DFT results

monoclinic ZrO2 [P21/c], N on O's site next to Y on Zr's site, charge +3, spin 1/2, on the O site with 3 Zr at a mean 2.09 Å, about C1 symmetry, nucleus: O with 1 N at 1.34 Å and 3 Zr at 2.28 to 2.58 Å, 1.34 Å from the atom with the most spin / DD-PBE0 on HSE06 geometries / isotropic hyperfine parameter a for ¹⁷O -19.8 MHz / anisotropic ¹⁷O hyperfine coupling constant b (A∥ = a + 2b) -32.7 MHz / ¹⁷O CQ -11.4 MHz / atomic spin population (Voronoi partitioning) 0.175 electrons
wurtzite ZnO [P63mc], Sr on Zn's site, neutral, 1e20 defects/cm³ / PBEsol (partly with r2SCAN force constants) + T-matrix and Boltzmann transport (remark: the same calculation in r2SCAN missed its lab check) / average inverse phonon lifetime due to defects at 1.5 THz 33 ns⁻¹ / average inverse phonon lifetime due to defects at 2 THz 110 ns⁻¹ / average inverse phonon lifetime due to defects at 3 THz 46 ns⁻¹ / average inverse phonon lifetime due to defects at 4 THz 24 ns⁻¹
SiH(NMe2)3 adsorbed on hydroxylated monoclinic HfO2(001), with 7.6 bridging OH per nm², coverage 0.95 per nm², intact / HSE06-D3//r2SCAN+rVV10 (remark: not checked against measurements) / adsorption energy, defined as E(adsorbate/surface) − E(surface) − E(free adsorbate) -1.22 eV
H at an interstitial site in amorphous In-Sc oxide (In:Sc = 5:1 at. ratio), 12 sampled sites that can trap electrons, Fermi level at the conduction band minimum / DFT (r2SCAN) (remark: a learned potential made the glass; not checked against measurements) / fraction of sites with stable charge state +1 100 %
amorphous indium gallium zinc oxide with an atomic ratio of In:Ga:Zn = 1:4:1, O atom (neighbours Ga at 1.85 Å (which has 5 O), Ga at 1.87 Å (5 O), Ga at 1.99 Å (5 O)), defect-free, quenched sample 5, 1 eV broadening, energy scale calibrated to ZnO's measured peak / r2SCAN with a full core hole (remark: not checked against measurements; a learned potential made the glass) / O K-edge XAS peak cross-section (1st of 3 peaks) 1.02 Mb / O K-edge XAS intensity at the top of peak 2 of 3 (as a cross section) 1.08 Mb / O K-edge NEXAFS cross section at the 3rd of 3 maxima 0.86 Mb
aqueous-phase ligand exchange between [MoO(OH)3(H2O)] and C2H2O4 yielding [MoO(C2O4)(OH)(H2O)2] + H2O, ligand, in any protonation state: oxalate / ωB97M-V/SMD//B3LYP-D4 with no outer waters (remark: not checked against measurements, and ωB97M-V/SMD's mean absolute error on binding constants is 9.3 log units) / logarithm of the equilibrium constant (log_10 K) at 25 °C 8.4 / standard Gibbs free energy of reaction at 25 °C -47.9 kJ/mol
pristine TiN(100), C atom (bonded to 3 H and C) of intact adsorbed RuCpEt(CO)2, coverage 0.86 per nm² / PBEsol ΔSCF on r2SCAN+rVV10 geometries (remark: its lab check passed, but had no case like this; the hole is probably overscreened in this small cell) / binding energy of the C 1s photoemission line (zero at the Fermi level, calibrated using one measured line) 285.41 eV
wurtzite AlN [P63mc], C on N's site next to S on N's site, charge +1, spin 1/2, about Cs symmetry, nucleus: Al with 4 N at 1.88 to 1.90 Å, 4.76 Å from the atom with the most spin, mean of 2 alike / PBEsol on HSE06 geometries / e²qQ/h of ²⁷Al 2.45 MHz / atomic spin population (Voronoi partitioning) 0.005 electrons
the reaction Ru(acac)3* → Ru(acac)2* + acac* on Ru(0001) precovered with 5.7 NH per nm², 1.59 nm² cell, acac: acetylacetonate / rev-vdW-DF2 (remark: this method missed its lab check on clean surfaces' barriers; the barrier may be far too high, as the path may not begin at the reactant's lowest pose; any barrier to entering the layer is left out; DFT didn't follow the whole path) / saddle-point energy with respect to the gaseous reactant -1.40 eV
MoSi2(110) surface step SiH2N(CH3)2(a) → SiHN(CH3)2(a) + H(a) (tetragonal phase, Mo/Si-terminated) / optB88-vdW//rev-vdW-DF2 (remark: not checked against measurements) / reaction energy E_rxn, non-interacting separate adsorbates 0.04 eV
α-cristobalite SiO2(101) surface with 4.9 single silanol groups per nm², band of the antisymmetric Si-C stretch of CH3 bonded to Si (mixed with the rock of CH3 bonded to Si; one mode per cell) at the reacting site before the step O-SiMe3* + ZnEt2 → O-ZnEt* + SiMe3Et (earlier: SiMe3(NMe2) binds at O-H and loses NMe2 as HNMe2), 1.6 nm² cell / rev-vdW-DF2 / ⟨d⟩ of the stretching bonds 1.871 Å
amorphous indium gallium zinc oxide with an atomic ratio of In:Ga:Zn = 3:2:1, In atom (bonded to 6 O; 2.82 Å from the defect) at interstitial H (charge -1; as H on metal; nearest metals In at 1.9 Å, In at 2.2 Å, In at 2.7 Å, In at 2.8 Å and Ga at 2.9 Å) / LAK on r2SCAN geometries (remark: such values missed their lab check, which had only other elements; a learned potential made the glass; usually not the lowest form at this charge) / ¹¹⁵In C_Q 199 MHz
C diffusion along the coincidence interface of Cu(111) with bcc Ta(110), matched at 14:10 surface cells, rotated by 10.2°, Ta strained by 3.1% and -2.7% / DFT (r2SCAN) (remark: this method missed its lab check; an idealized interface; may depend on the cell's width; the defect probably lies lower away from the interface) / segregation energy relative to the most stable site in bulk Cu (negative = favourable) -3.35 eV
alpha-alumina [#167], C_Al–La_Al, in its lowest form at each charge / hybrid DFT (HSE06) (remark: not checked against measurements) / ΔEf (q = +1, EF = E_VBM) at a hydrostatic volume change ΔV/V0 = -1.5% 481 meV / ΔEf (q = +1, EF = E_VBM) at a hydrostatic volume change ΔV/V0 = +1.5% -484 meV / formation enthalpy change of the defect in charge state +1 with -2% equibiaxial strain in the (001) plane, Fermi energy at the valence-band edge 1025 meV / formation enthalpy change of the defect in charge state +1 with +2% equibiaxial strain in the (001) plane, Fermi energy at the valence-band edge -830 meV / strain-induced shift in formation energy for the lowest-energy defect orientation, uniaxial stress along [100], -1% strain, q = +1, EF = E_VBM 148 meV / strain-induced shift in formation energy for the lowest-energy defect orientation, uniaxial stress along [100], +1% strain, q = +1, EF = E_VBM -183 meV
C interstitial (C_i) near the interface, nitrided SiO2 on 4H-SiC polar faces, 1.2 Å into the amorphous SiO2 from interface 1, the Si face, (0001), of 4H-SiC against nitrided SiO2, bonded to 1 C + 1 H at charge +2, bonded to 1 C + 1 H + 2 Si at charge -2, Fermi level at the VBM of 4H-SiC, against graphite / HISS (remark: one site in one model; the defect moves or rebonds away from this site; not converged with the cell's size; not checked against measurements) / E_form(q = +2) -1.58 eV
HZO [#7], Ga_Hf–V_O, polar orthorhombic phase, Hf and Zr in alternate (001) planes, charge 0, spin 1/2, on the O site with 2 Hf and 1 Zr at a mean 2.11 Å, about C1 symmetry, nucleus: O with 2 Zr at 2.09 to 2.21 Å, 1 Hf at 2.19 Å and 1 Ga at 2.27 Å, 2.27 Å from the atom with the most spin / PBEsol on HSE06 geometries (remark: this charge is never the stable one) / isotropic hyperfine parameter a for ¹⁷O -11.4 MHz / anisotropic ¹⁷O hyperfine coupling constant b (A∥ = a + 2b) -2.34 MHz / ¹⁷O CQ -1.67 MHz / atomic spin population (Voronoi partitioning) 0.019 electrons